First-principles data

Task: estimate the DFT-PBEsol result for an isolated sheet of Pt2SSe3 (fixed Ge2SSe3 cell) (remark: doubtful).
Answer: electron affinity χ 4.23 eV